Relaxed structures from a DFT study of an adlayer of atomic F on Rh(100)

They can include metastable forms and reference structures, such as a clean host or a free molecule. Learned potentials proposed many of the starting structures, and made any amorphous part.

A slab (F16Rh80), relaxed in rev-vdW-DF2 with the first 48 atoms held:
96
Lattice="10.7803 0 0 0 10.7803 0 0 0 22.5" pbc="T T F"
Rh 0 0 6
Rh 2.695 0 6
Rh 5.39 0 6
Rh 8.085 0 6
Rh 0 2.695 6
Rh 2.695 2.695 6
Rh 5.39 2.695 6
Rh 8.085 2.695 6
Rh 0 5.39 6
Rh 2.695 5.39 6
Rh 5.39 5.39 6
Rh 8.085 5.39 6
Rh 0 8.085 6
Rh 2.695 8.085 6
Rh 5.39 8.085 6
Rh 8.085 8.085 6
Rh 1.347 1.347 7.906
Rh 4.043 1.347 7.906
Rh 6.738 1.347 7.906
Rh 9.433 1.347 7.906
Rh 1.347 4.043 7.906
Rh 4.043 4.043 7.906
Rh 6.738 4.043 7.906
Rh 9.433 4.043 7.906
Rh 1.347 6.738 7.906
Rh 4.043 6.738 7.906
Rh 6.738 6.738 7.906
Rh 9.433 6.738 7.906
Rh 1.347 9.433 7.906
Rh 4.043 9.433 7.906
Rh 6.738 9.433 7.906
Rh 9.433 9.433 7.906
Rh 0 0 9.811
Rh 2.695 0 9.811
Rh 5.39 0 9.811
Rh 8.085 0 9.811
Rh 0 2.695 9.811
Rh 2.695 2.695 9.811
Rh 5.39 2.695 9.811
Rh 8.085 2.695 9.811
Rh 0 5.39 9.811
Rh 2.695 5.39 9.811
Rh 5.39 5.39 9.811
Rh 8.085 5.39 9.811
Rh 0 8.085 9.811
Rh 2.695 8.085 9.811
Rh 5.39 8.085 9.811
Rh 8.085 8.085 9.811
Rh 1.349 1.347 11.732
Rh 4.041 1.347 11.732
Rh 6.739 1.348 11.732
Rh 9.431 1.347 11.732
Rh 1.349 4.043 11.732
Rh 4.041 4.043 11.732
Rh 6.739 4.043 11.733
Rh 9.431 4.043 11.732
Rh 1.349 6.738 11.732
Rh 4.041 6.738 11.731
Rh 6.739 6.738 11.732
Rh 9.431 6.738 11.732
Rh 1.349 9.433 11.732
Rh 4.04 9.431 11.732
Rh 6.739 9.433 11.731
Rh 9.431 9.433 11.731
Rh 0 0 13.573
Rh 2.695 0 13.64
Rh 5.39 0.001 13.573
Rh 8.085 0 13.642
Rh 0 2.695 13.573
Rh 2.695 2.696 13.641
Rh 5.39 2.695 13.573
Rh 8.085 2.695 13.642
Rh -0.001 5.39 13.573
Rh 2.695 5.391 13.643
Rh 5.39 5.39 13.573
Rh 8.085 5.39 13.641
Rh 0 8.085 13.573
Rh 2.695 8.084 13.643
Rh 5.39 8.085 13.573
Rh 8.085 8.086 13.642
F 2.692 1.348 15.149
F 8.084 6.737 15.15
F 8.085 1.347 15.151
F 2.698 4.042 15.151
F 8.085 4.043 15.151
F 2.692 6.738 15.152
F 2.697 9.434 15.15
F 8.085 9.432 15.151
F -0.001 -0.001 15.443
F 5.391 0 15.443
F 0.001 2.694 15.442
F 5.388 2.695 15.442
F 0 5.39 15.443
F 5.39 5.39 15.443
F 5.39 8.085 15.442
F 10.779 8.086 15.443

A slab (F19Rh80), relaxed in rev-vdW-DF2 with the first 48 atoms held:
99
Lattice="10.7803 0 0 0 10.7803 0 0 0 22.5" pbc="T T F"
Rh 0 0 6
Rh 2.695 0 6
Rh 5.39 0 6
Rh 8.085 0 6
Rh 0 2.695 6
Rh 2.695 2.695 6
Rh 5.39 2.695 6
Rh 8.085 2.695 6
Rh 0 5.39 6
Rh 2.695 5.39 6
Rh 5.39 5.39 6
Rh 8.085 5.39 6
Rh 0 8.085 6
Rh 2.695 8.085 6
Rh 5.39 8.085 6
Rh 8.085 8.085 6
Rh 1.347 1.347 7.906
Rh 4.043 1.347 7.906
Rh 6.738 1.347 7.906
Rh 9.433 1.347 7.906
Rh 1.347 4.043 7.906
Rh 4.043 4.043 7.906
Rh 6.738 4.043 7.906
Rh 9.433 4.043 7.906
Rh 1.347 6.738 7.906
Rh 4.043 6.738 7.906
Rh 6.738 6.738 7.906
Rh 9.433 6.738 7.906
Rh 1.347 9.433 7.906
Rh 4.043 9.433 7.906
Rh 6.738 9.433 7.906
Rh 9.433 9.433 7.906
Rh 0 0 9.811
Rh 2.695 0 9.811
Rh 5.39 0 9.811
Rh 8.085 0 9.811
Rh 0 2.695 9.811
Rh 2.695 2.695 9.811
Rh 5.39 2.695 9.811
Rh 8.085 2.695 9.811
Rh 0 5.39 9.811
Rh 2.695 5.39 9.811
Rh 5.39 5.39 9.811
Rh 8.085 5.39 9.811
Rh 0 8.085 9.811
Rh 2.695 8.085 9.811
Rh 5.39 8.085 9.811
Rh 8.085 8.085 9.811
Rh 1.341 1.348 11.709
Rh 6.731 1.348 11.714
Rh 9.425 1.347 11.674
Rh 6.757 4.035 11.743
Rh 9.455 4.032 11.696
Rh 1.37 4.055 11.708
Rh 1.339 6.738 11.737
Rh 6.728 6.738 11.726
Rh 9.422 6.738 11.682
Rh 1.37 9.421 11.708
Rh 6.757 9.44 11.743
Rh 9.455 9.443 11.696
Rh 4.035 1.348 11.792
Rh 4.079 4.064 11.792
Rh 4.039 6.738 11.829
Rh 4.079 9.411 11.792
Rh 8.137 0.025 13.586
Rh 10.754 0.029 13.578
Rh 2.603 0.063 13.597
Rh 2.603 2.632 13.597
Rh 8.137 2.671 13.586
Rh 10.755 2.666 13.578
Rh 8.121 5.392 13.583
Rh 10.714 5.38 13.586
Rh 8.121 8.084 13.583
Rh 10.714 8.095 13.586
Rh 5.442 0.02 13.659
Rh 5.442 2.676 13.659
Rh 2.584 5.363 13.66
Rh 5.472 5.388 13.683
Rh 2.584 8.113 13.66
Rh 5.472 8.088 13.683
F 2.019 3.945 15.039
F 2.019 9.531 15.039
F 3.936 0.168 15.073
F 0.478 1.348 15.103
F 6.18 1.348 15.079
F 8.641 1.348 15.08
F 3.936 2.528 15.073
F 5.921 3.994 15.115
F 8.196 4.037 15.084
F 10.5 4.017 15.074
F 3.999 5.359 15.078
F 2.057 6.738 15.087
F 5.983 6.738 15.13
F 8.276 6.738 15.093
F 10.574 6.738 15.088
F 3.999 8.116 15.078
F 8.195 9.438 15.084
F 5.921 9.482 15.115
F 10.5 9.459 15.074

A slab (F19Rh80), relaxed in rev-vdW-DF2 with the first 48 atoms held:
99
Lattice="10.7803 0 0 0 10.7803 0 0 0 22.5" pbc="T T F"
Rh 0 0 6
Rh 2.695 0 6
Rh 5.39 0 6
Rh 8.085 0 6
Rh 0 2.695 6
Rh 2.695 2.695 6
Rh 5.39 2.695 6
Rh 8.085 2.695 6
Rh 0 5.39 6
Rh 2.695 5.39 6
Rh 5.39 5.39 6
Rh 8.085 5.39 6
Rh 0 8.085 6
Rh 2.695 8.085 6
Rh 5.39 8.085 6
Rh 8.085 8.085 6
Rh 1.347 1.347 7.906
Rh 4.043 1.347 7.906
Rh 6.738 1.347 7.906
Rh 9.433 1.347 7.906
Rh 1.347 4.043 7.906
Rh 4.043 4.043 7.906
Rh 6.738 4.043 7.906
Rh 9.433 4.043 7.906
Rh 1.347 6.738 7.906
Rh 4.043 6.738 7.906
Rh 6.738 6.738 7.906
Rh 9.433 6.738 7.906
Rh 1.347 9.433 7.906
Rh 4.043 9.433 7.906
Rh 6.738 9.433 7.906
Rh 9.433 9.433 7.906
Rh 0 0 9.811
Rh 2.695 0 9.811
Rh 5.39 0 9.811
Rh 8.085 0 9.811
Rh 0 2.695 9.811
Rh 2.695 2.695 9.811
Rh 5.39 2.695 9.811
Rh 8.085 2.695 9.811
Rh 0 5.39 9.811
Rh 2.695 5.39 9.811
Rh 5.39 5.39 9.811
Rh 8.085 5.39 9.811
Rh 0 8.085 9.811
Rh 2.695 8.085 9.811
Rh 5.39 8.085 9.811
Rh 8.085 8.085 9.811
Rh 9.433 1.337 11.687
Rh 1.347 1.355 11.719
Rh 6.738 1.355 11.719
Rh 1.346 4.043 11.723
Rh 6.74 4.043 11.723
Rh 9.433 4.036 11.682
Rh 1.346 6.737 11.723
Rh 6.739 6.737 11.723
Rh 9.433 6.744 11.682
Rh 1.348 9.425 11.719
Rh 6.738 9.425 11.719
Rh 9.433 9.443 11.687
Rh 4.042 1.35 11.795
Rh 4.043 4.048 11.816
Rh 4.042 6.732 11.816
Rh 4.043 9.43 11.795
Rh 2.692 0 13.614
Rh 5.394 0 13.613
Rh 8.111 0 13.6
Rh 10.755 0 13.6
Rh 8.13 2.679 13.58
Rh 10.736 2.678 13.58
Rh 8.139 5.391 13.569
Rh 10.726 5.39 13.569
Rh 8.13 8.102 13.58
Rh 10.736 8.101 13.58
Rh 2.606 2.668 13.673
Rh 5.479 2.669 13.672
Rh 2.588 5.39 13.66
Rh 5.497 5.391 13.659
Rh 2.606 8.111 13.672
Rh 5.479 8.112 13.672
F 5.792 1.231 15.149
F 8.207 1.351 15.115
F 10.66 1.35 15.115
F 4.043 2.798 15.076
F 2.046 4.032 15.089
F 6.04 4.033 15.087
F 8.298 4.042 15.074
F 10.569 4.041 15.073
F 4.043 5.39 15.053
F 2.046 6.748 15.088
F 6.04 6.748 15.088
F 8.298 6.74 15.074
F 10.568 6.738 15.074
F 4.043 7.983 15.076
F 8.206 9.43 15.115
F 10.659 9.429 15.115
F 2.294 9.549 15.15
F 2.296 1.23 15.15
F 5.79 9.55 15.15

A slab (F19Rh80), relaxed in rev-vdW-DF2 with the first 48 atoms held:
99
Lattice="10.7803 0 0 0 10.7803 0 0 0 22.5" pbc="T T F"
Rh 0 0 6
Rh 2.695 0 6
Rh 5.39 0 6
Rh 8.085 0 6
Rh 0 2.695 6
Rh 2.695 2.695 6
Rh 5.39 2.695 6
Rh 8.085 2.695 6
Rh 0 5.39 6
Rh 2.695 5.39 6
Rh 5.39 5.39 6
Rh 8.085 5.39 6
Rh 0 8.085 6
Rh 2.695 8.085 6
Rh 5.39 8.085 6
Rh 8.085 8.085 6
Rh 1.347 1.347 7.906
Rh 4.043 1.347 7.906
Rh 6.738 1.347 7.906
Rh 9.433 1.347 7.906
Rh 1.347 4.043 7.906
Rh 4.043 4.043 7.906
Rh 6.738 4.043 7.906
Rh 9.433 4.043 7.906
Rh 1.347 6.738 7.906
Rh 4.043 6.738 7.906
Rh 6.738 6.738 7.906
Rh 9.433 6.738 7.906
Rh 1.347 9.433 7.906
Rh 4.043 9.433 7.906
Rh 6.738 9.433 7.906
Rh 9.433 9.433 7.906
Rh 0 0 9.811
Rh 2.695 0 9.811
Rh 5.39 0 9.811
Rh 8.085 0 9.811
Rh 0 2.695 9.811
Rh 2.695 2.695 9.811
Rh 5.39 2.695 9.811
Rh 8.085 2.695 9.811
Rh 0 5.39 9.811
Rh 2.695 5.39 9.811
Rh 5.39 5.39 9.811
Rh 8.085 5.39 9.811
Rh 0 8.085 9.811
Rh 2.695 8.085 9.811
Rh 5.39 8.085 9.811
Rh 8.085 8.085 9.811
Rh 6.738 1.348 11.691
Rh 9.435 1.347 11.668
Rh 1.352 4.041 11.723
Rh 6.749 4.039 11.708
Rh 9.44 4.047 11.682
Rh 6.696 6.738 11.701
Rh 9.382 6.738 11.732
Rh 1.352 9.435 11.723
Rh 6.749 9.435 11.708
Rh 9.44 9.428 11.683
Rh 1.313 1.348 11.761
Rh 3.985 1.348 11.758
Rh 4.041 4.032 11.796
Rh 1.337 6.738 11.766
Rh 4.041 9.443 11.796
Rh 4.021 6.738 11.88
Rh 8.132 0.037 13.531
Rh 8.132 2.657 13.531
Rh 5.5 0.016 13.586
Rh 5.502 2.679 13.588
Rh 10.714 2.721 13.617
Rh 5.478 5.31 13.632
Rh 8.136 5.328 13.585
Rh 10.737 5.382 13.583
Rh 8.136 8.148 13.587
Rh 10.737 8.095 13.583
Rh 5.479 8.166 13.633
Rh 10.713 10.756 13.617
Rh 2.645 0.001 13.667
Rh 2.647 2.694 13.666
Rh 2.628 5.352 13.699
Rh 2.629 8.124 13.699
F 6.194 1.346 14.99
F 6.843 4.496 15.015
F 5.917 6.737 14.989
F 8.357 6.737 15.037
F 6.845 8.977 15.017
F 2.152 1.348 15.113
F 10.578 1.348 15.089
F 4.186 2.757 15.071
F 1.923 4.006 15.102
F 10.263 4.111 15.086
F 4.125 5.155 15.098
F 2.266 6.738 15.135
F 10.727 6.739 15.091
F 4.126 8.32 15.099
F 10.265 9.365 15.086
F 1.924 9.469 15.103
F 4.185 10.718 15.07
F 8.338 0.1 15.399
F 8.337 2.595 15.399

A slab (F19Rh80), relaxed in rev-vdW-DF2 with the first 48 atoms held:
99
Lattice="10.7803 0 0 0 10.7803 0 0 0 22.5" pbc="T T F"
Rh 0 0 6
Rh 2.695 0 6
Rh 5.39 0 6
Rh 8.085 0 6
Rh 0 2.695 6
Rh 2.695 2.695 6
Rh 5.39 2.695 6
Rh 8.085 2.695 6
Rh 0 5.39 6
Rh 2.695 5.39 6
Rh 5.39 5.39 6
Rh 8.085 5.39 6
Rh 0 8.085 6
Rh 2.695 8.085 6
Rh 5.39 8.085 6
Rh 8.085 8.085 6
Rh 1.347 1.347 7.906
Rh 4.043 1.347 7.906
Rh 6.738 1.347 7.906
Rh 9.433 1.347 7.906
Rh 1.347 4.043 7.906
Rh 4.043 4.043 7.906
Rh 6.738 4.043 7.906
Rh 9.433 4.043 7.906
Rh 1.347 6.738 7.906
Rh 4.043 6.738 7.906
Rh 6.738 6.738 7.906
Rh 9.433 6.738 7.906
Rh 1.347 9.433 7.906
Rh 4.043 9.433 7.906
Rh 6.738 9.433 7.906
Rh 9.433 9.433 7.906
Rh 0 0 9.811
Rh 2.695 0 9.811
Rh 5.39 0 9.811
Rh 8.085 0 9.811
Rh 0 2.695 9.811
Rh 2.695 2.695 9.811
Rh 5.39 2.695 9.811
Rh 8.085 2.695 9.811
Rh 0 5.39 9.811
Rh 2.695 5.39 9.811
Rh 5.39 5.39 9.811
Rh 8.085 5.39 9.811
Rh 0 8.085 9.811
Rh 2.695 8.085 9.811
Rh 5.39 8.085 9.811
Rh 8.085 8.085 9.811
Rh 4.05 1.347 11.672
Rh 6.74 1.347 11.712
Rh 1.33 4.033 11.725
Rh 6.726 4.047 11.717
Rh 4.025 4.056 11.698
Rh 1.354 6.738 11.729
Rh 4.049 6.737 11.666
Rh 6.739 6.737 11.707
Rh 1.33 9.442 11.725
Rh 4.025 9.418 11.698
Rh 6.726 9.428 11.717
Rh 1.353 1.348 11.753
Rh 9.4 4.021 11.798
Rh 9.436 6.738 11.816
Rh 9.399 9.454 11.798
Rh 9.431 1.348 11.853
Rh 5.348 2.695 13.535
Rh 5.338 5.397 13.541
Rh 5.337 8.075 13.542
Rh 5.348 10.778 13.535
Rh 2.777 0 13.601
Rh 2.777 2.695 13.601
Rh 2.754 5.417 13.605
Rh 0.094 5.456 13.612
Rh 0.093 8.02 13.613
Rh 2.754 8.058 13.605
Rh 0.089 2.729 13.668
Rh 7.977 2.707 13.677
Rh 8.011 5.397 13.663
Rh 8.011 8.079 13.663
Rh 0.089 10.747 13.668
Rh 7.977 10.769 13.677
F 0.73 4.14 15.04
F 0.73 9.335 15.04
F 0.664 1.347 15.082
F 3.024 1.348 15.091
F 7.363 1.348 15.073
F 9.427 2.755 15.083
F 3.087 4.047 15.061
F 7.342 4.085 15.07
F 9.511 5.509 15.073
F 2.427 6.738 15.141
F 7.32 6.738 15.054
F 9.511 7.966 15.073
F 3.087 9.429 15.061
F 7.342 9.391 15.071
F 9.427 10.72 15.084
F 5.219 2.698 15.4
F 5.118 5.453 15.4
F 5.119 8.023 15.401
F 5.219 10.776 15.4

A slab (F20Rh80), relaxed in rev-vdW-DF2 with the first 48 atoms held:
100
Lattice="10.7803 0 0 0 10.7803 0 0 0 22.5" pbc="T T F"
Rh 0 0 6
Rh 2.695 0 6
Rh 5.39 0 6
Rh 8.085 0 6
Rh 0 2.695 6
Rh 2.695 2.695 6
Rh 5.39 2.695 6
Rh 8.085 2.695 6
Rh 0 5.39 6
Rh 2.695 5.39 6
Rh 5.39 5.39 6
Rh 8.085 5.39 6
Rh 0 8.085 6
Rh 2.695 8.085 6
Rh 5.39 8.085 6
Rh 8.085 8.085 6
Rh 1.347 1.347 7.906
Rh 4.043 1.347 7.906
Rh 6.738 1.347 7.906
Rh 9.433 1.347 7.906
Rh 1.347 4.043 7.906
Rh 4.043 4.043 7.906
Rh 6.738 4.043 7.906
Rh 9.433 4.043 7.906
Rh 1.347 6.738 7.906
Rh 4.043 6.738 7.906
Rh 6.738 6.738 7.906
Rh 9.433 6.738 7.906
Rh 1.347 9.433 7.906
Rh 4.043 9.433 7.906
Rh 6.738 9.433 7.906
Rh 9.433 9.433 7.906
Rh 0 0 9.811
Rh 2.695 0 9.811
Rh 5.39 0 9.811
Rh 8.085 0 9.811
Rh 0 2.695 9.811
Rh 2.695 2.695 9.811
Rh 5.39 2.695 9.811
Rh 8.085 2.695 9.811
Rh 0 5.39 9.811
Rh 2.695 5.39 9.811
Rh 5.39 5.39 9.811
Rh 8.085 5.39 9.811
Rh 0 8.085 9.811
Rh 2.695 8.085 9.811
Rh 5.39 8.085 9.811
Rh 8.085 8.085 9.811
Rh 1.349 1.348 11.74
Rh 4.042 1.347 11.672
Rh 6.737 1.347 11.707
Rh 1.349 4.043 11.741
Rh 4.041 4.042 11.672
Rh 6.737 4.043 11.707
Rh 1.349 6.738 11.74
Rh 4.042 6.737 11.672
Rh 6.737 6.738 11.707
Rh 1.349 9.433 11.741
Rh 4.042 9.433 11.672
Rh 6.737 9.432 11.707
Rh 9.431 1.347 11.84
Rh 9.43 4.043 11.838
Rh 9.431 6.737 11.84
Rh 9.43 9.433 11.838
Rh 5.34 -0.001 13.529
Rh 5.34 2.694 13.529
Rh 5.339 5.389 13.529
Rh 5.339 8.084 13.529
Rh 2.771 0.002 13.6
Rh 2.771 2.693 13.6
Rh 2.771 5.391 13.6
Rh 2.771 8.084 13.6
Rh 7.972 0 13.667
Rh 0.073 2.696 13.672
Rh 7.972 2.695 13.667
Rh 0.074 5.389 13.672
Rh 7.972 5.39 13.666
Rh 0.074 8.086 13.672
Rh 7.973 8.085 13.666
Rh 0.073 10.779 13.672
F 9.398 -0.001 15.088
F 0.679 1.347 15.093
F 3.036 1.347 15.082
F 7.311 1.347 15.057
F 9.398 2.695 15.088
F 0.681 4.042 15.096
F 3.037 4.043 15.078
F 7.311 4.043 15.057
F 9.398 5.391 15.088
F 0.679 6.737 15.093
F 3.035 6.737 15.081
F 7.311 6.738 15.056
F 9.398 8.085 15.088
F 0.681 9.433 15.096
F 3.037 9.433 15.078
F 7.311 9.432 15.056
F 5.185 0.001 15.392
F 5.185 2.696 15.392
F 5.185 5.391 15.392
F 5.184 8.086 15.392

A slab (F20Rh80), relaxed in rev-vdW-DF2 with the first 48 atoms held:
100
Lattice="10.7803 0 0 0 10.7803 0 0 0 22.5" pbc="T T F"
Rh 0 0 6
Rh 2.695 0 6
Rh 5.39 0 6
Rh 8.085 0 6
Rh 0 2.695 6
Rh 2.695 2.695 6
Rh 5.39 2.695 6
Rh 8.085 2.695 6
Rh 0 5.39 6
Rh 2.695 5.39 6
Rh 5.39 5.39 6
Rh 8.085 5.39 6
Rh 0 8.085 6
Rh 2.695 8.085 6
Rh 5.39 8.085 6
Rh 8.085 8.085 6
Rh 1.347 1.347 7.906
Rh 4.043 1.347 7.906
Rh 6.738 1.347 7.906
Rh 9.433 1.347 7.906
Rh 1.347 4.043 7.906
Rh 4.043 4.043 7.906
Rh 6.738 4.043 7.906
Rh 9.433 4.043 7.906
Rh 1.347 6.738 7.906
Rh 4.043 6.738 7.906
Rh 6.738 6.738 7.906
Rh 9.433 6.738 7.906
Rh 1.347 9.433 7.906
Rh 4.043 9.433 7.906
Rh 6.738 9.433 7.906
Rh 9.433 9.433 7.906
Rh 0 0 9.811
Rh 2.695 0 9.811
Rh 5.39 0 9.811
Rh 8.085 0 9.811
Rh 0 2.695 9.811
Rh 2.695 2.695 9.811
Rh 5.39 2.695 9.811
Rh 8.085 2.695 9.811
Rh 0 5.39 9.811
Rh 2.695 5.39 9.811
Rh 5.39 5.39 9.811
Rh 8.085 5.39 9.811
Rh 0 8.085 9.811
Rh 2.695 8.085 9.811
Rh 5.39 8.085 9.811
Rh 8.085 8.085 9.811
Rh 1.348 1.348 11.721
Rh 6.738 1.348 11.721
Rh 9.433 1.348 11.675
Rh 1.347 4.043 11.722
Rh 6.738 4.042 11.721
Rh 9.433 4.043 11.675
Rh 1.347 6.738 11.721
Rh 6.738 6.737 11.721
Rh 9.432 6.737 11.674
Rh 1.347 9.433 11.721
Rh 6.738 9.433 11.721
Rh 9.433 9.433 11.674
Rh 4.043 1.347 11.825
Rh 4.043 4.043 11.826
Rh 4.042 6.738 11.826
Rh 4.043 9.432 11.825
Rh 8.139 -0.001 13.574
Rh 10.727 0 13.574
Rh 8.138 2.695 13.575
Rh 10.726 2.695 13.575
Rh 8.139 5.39 13.576
Rh 10.726 5.391 13.575
Rh 8.139 8.084 13.574
Rh 10.727 8.086 13.574
Rh 2.598 0.001 13.665
Rh 5.487 -0.001 13.664
Rh 2.597 2.695 13.666
Rh 5.487 2.695 13.664
Rh 2.598 5.389 13.665
Rh 5.487 5.391 13.664
Rh 2.599 8.085 13.663
Rh 5.488 8.085 13.664
F 4.043 -0.001 15.068
F 2.067 1.347 15.106
F 6.019 1.347 15.103
F 8.289 1.345 15.083
F 10.578 1.349 15.083
F 4.043 2.694 15.068
F 2.067 4.042 15.106
F 6.019 4.042 15.104
F 8.289 4.042 15.084
F 10.578 4.043 15.083
F 4.043 5.39 15.068
F 2.068 6.737 15.103
F 6.019 6.737 15.104
F 8.288 6.738 15.084
F 10.578 6.738 15.084
F 4.043 8.085 15.068
F 2.068 9.432 15.104
F 6.02 9.433 15.104
F 8.289 9.432 15.082
F 10.578 9.434 15.083

A slab (F20Rh80), relaxed in rev-vdW-DF2 with the first 48 atoms held:
100
Lattice="10.7803 0 0 0 10.7803 0 0 0 22.5" pbc="T T F"
Rh 0 0 6
Rh 2.695 0 6
Rh 5.39 0 6
Rh 8.085 0 6
Rh 0 2.695 6
Rh 2.695 2.695 6
Rh 5.39 2.695 6
Rh 8.085 2.695 6
Rh 0 5.39 6
Rh 2.695 5.39 6
Rh 5.39 5.39 6
Rh 8.085 5.39 6
Rh 0 8.085 6
Rh 2.695 8.085 6
Rh 5.39 8.085 6
Rh 8.085 8.085 6
Rh 1.347 1.347 7.906
Rh 4.043 1.347 7.906
Rh 6.738 1.347 7.906
Rh 9.433 1.347 7.906
Rh 1.347 4.043 7.906
Rh 4.043 4.043 7.906
Rh 6.738 4.043 7.906
Rh 9.433 4.043 7.906
Rh 1.347 6.738 7.906
Rh 4.043 6.738 7.906
Rh 6.738 6.738 7.906
Rh 9.433 6.738 7.906
Rh 1.347 9.433 7.906
Rh 4.043 9.433 7.906
Rh 6.738 9.433 7.906
Rh 9.433 9.433 7.906
Rh 0 0 9.811
Rh 2.695 0 9.811
Rh 5.39 0 9.811
Rh 8.085 0 9.811
Rh 0 2.695 9.811
Rh 2.695 2.695 9.811
Rh 5.39 2.695 9.811
Rh 8.085 2.695 9.811
Rh 0 5.39 9.811
Rh 2.695 5.39 9.811
Rh 5.39 5.39 9.811
Rh 8.085 5.39 9.811
Rh 0 8.085 9.811
Rh 2.695 8.085 9.811
Rh 5.39 8.085 9.811
Rh 8.085 8.085 9.811
Rh 4.042 1.348 11.698
Rh 6.738 1.347 11.698
Rh 4.042 4.043 11.698
Rh 6.739 4.043 11.699
Rh 4.042 6.738 11.698
Rh 6.739 6.738 11.699
Rh 4.042 9.433 11.698
Rh 6.738 9.433 11.698
Rh 1.374 1.347 11.777
Rh 9.405 1.348 11.778
Rh 1.375 4.043 11.777
Rh 9.407 4.043 11.776
Rh 1.374 6.738 11.777
Rh 9.407 6.737 11.776
Rh 1.374 9.433 11.777
Rh 9.405 9.432 11.777
Rh 5.39 0 13.529
Rh 5.39 2.695 13.529
Rh 5.391 5.39 13.529
Rh 5.39 8.085 13.529
Rh 0 0 13.561
Rh 0 2.695 13.561
Rh 0 5.39 13.561
Rh 0 8.085 13.561
Rh 2.786 0 13.691
Rh 7.996 -0.001 13.687
Rh 2.785 2.695 13.69
Rh 7.995 2.697 13.69
Rh 2.785 5.391 13.689
Rh 7.993 5.391 13.693
Rh 2.785 8.085 13.69
Rh 7.995 8.083 13.69
F 1.228 0 15.111
F 9.551 0 15.11
F 3.315 1.348 15.106
F 7.464 1.347 15.102
F 1.228 2.696 15.111
F 9.552 2.694 15.111
F 3.315 4.043 15.104
F 7.465 4.042 15.108
F 1.229 5.39 15.11
F 9.553 5.39 15.111
F 3.316 6.737 15.105
F 7.465 6.738 15.108
F 1.228 8.084 15.111
F 9.552 8.086 15.111
F 3.315 9.432 15.106
F 7.465 9.433 15.103
F 5.389 0 15.399
F 5.39 2.696 15.399
F 5.391 5.39 15.399
F 5.391 8.085 15.399

A slab (F20Rh80), relaxed in rev-vdW-DF2 with the first 48 atoms held:
100
Lattice="10.7803 0 0 0 10.7803 0 0 0 22.5" pbc="T T F"
Rh 0 0 6
Rh 2.695 0 6
Rh 5.39 0 6
Rh 8.085 0 6
Rh 0 2.695 6
Rh 2.695 2.695 6
Rh 5.39 2.695 6
Rh 8.085 2.695 6
Rh 0 5.39 6
Rh 2.695 5.39 6
Rh 5.39 5.39 6
Rh 8.085 5.39 6
Rh 0 8.085 6
Rh 2.695 8.085 6
Rh 5.39 8.085 6
Rh 8.085 8.085 6
Rh 1.347 1.347 7.906
Rh 4.043 1.347 7.906
Rh 6.738 1.347 7.906
Rh 9.433 1.347 7.906
Rh 1.347 4.043 7.906
Rh 4.043 4.043 7.906
Rh 6.738 4.043 7.906
Rh 9.433 4.043 7.906
Rh 1.347 6.738 7.906
Rh 4.043 6.738 7.906
Rh 6.738 6.738 7.906
Rh 9.433 6.738 7.906
Rh 1.347 9.433 7.906
Rh 4.043 9.433 7.906
Rh 6.738 9.433 7.906
Rh 9.433 9.433 7.906
Rh 0 0 9.811
Rh 2.695 0 9.811
Rh 5.39 0 9.811
Rh 8.085 0 9.811
Rh 0 2.695 9.811
Rh 2.695 2.695 9.811
Rh 5.39 2.695 9.811
Rh 8.085 2.695 9.811
Rh 0 5.39 9.811
Rh 2.695 5.39 9.811
Rh 5.39 5.39 9.811
Rh 8.085 5.39 9.811
Rh 0 8.085 9.811
Rh 2.695 8.085 9.811
Rh 5.39 8.085 9.811
Rh 8.085 8.085 9.811
Rh 6.737 1.347 11.699
Rh 9.434 1.348 11.698
Rh 6.737 4.042 11.699
Rh 9.434 4.043 11.699
Rh 6.737 6.737 11.698
Rh 9.434 6.738 11.699
Rh 6.737 9.432 11.698
Rh 9.434 9.433 11.699
Rh 1.321 1.347 11.777
Rh 4.069 1.347 11.777
Rh 1.321 4.042 11.777
Rh 4.069 4.042 11.777
Rh 1.321 6.737 11.777
Rh 4.069 6.737 11.777
Rh 1.321 9.432 11.777
Rh 4.069 9.432 11.777
Rh 8.085 -0.001 13.529
Rh 8.085 2.695 13.529
Rh 8.085 5.39 13.529
Rh 8.085 8.085 13.529
Rh 2.696 0 13.561
Rh 2.695 2.695 13.561
Rh 2.695 5.39 13.561
Rh 2.695 8.085 13.561
Rh 5.48 0 13.69
Rh 10.69 -0.001 13.69
Rh 5.48 2.695 13.69
Rh 10.69 2.694 13.69
Rh 5.481 5.39 13.69
Rh 10.69 5.389 13.69
Rh 5.48 8.085 13.69
Rh 10.69 8.084 13.69
F 1.467 0.001 15.11
F 6.01 1.347 15.105
F 10.16 1.347 15.105
F 1.467 2.694 15.111
F 3.924 2.694 15.111
F 6.01 4.043 15.105
F 10.16 4.042 15.105
F 1.466 5.391 15.111
F 3.923 5.389 15.111
F 6.01 6.737 15.106
F 10.16 6.737 15.105
F 1.467 8.084 15.111
F 3.924 8.084 15.111
F 6.01 9.433 15.105
F 10.161 9.432 15.106
F 3.924 10.779 15.111
F 8.085 0 15.399
F 8.085 2.696 15.399
F 8.085 5.39 15.399
F 8.085 8.086 15.399
